tetragonal Ru4V3Nb [No. 123] was studied in r2SCAN meta-GGA, where its density of electronic states at εF equals 0.83 per eV per atom.
orthorhombic Zn2Cu [No. 63] was studied in r2SCAN meta-GGA, where its density of electronic states at εF equals 0.23 per eV per atom.
Within r2SCAN meta-GGA, tetragonal Ga6AuSr [No. 123] is found to have a density of electronic states at εF of 0.29 per eV per atom.
Within r2SCAN meta-GGA, YFe2Al3 [Cmcm] is found to have a density of electronic states at εF of 0.37 per eV per atom.
orthorhombic Ga3Ni2Eu [No. 63] was studied in r2SCAN meta-GGA, where its density of electronic states at εF equals 0.59 per eV per atom.
orthorhombic Co3V2B2 [No. 65] was studied in r2SCAN meta-GGA, where its density of electronic states at εF equals 0.55 per eV per atom.
tetragonal Pd2CoTi [No. 123] was studied in r2SCAN meta-GGA, where its density of electronic states at εF equals 0.46 per eV per atom.
Within r2SCAN+U, monoclinic CrAg2SrF8 [No. 10] is found to have a density of electronic states at εF of 0.089 per eV per atom.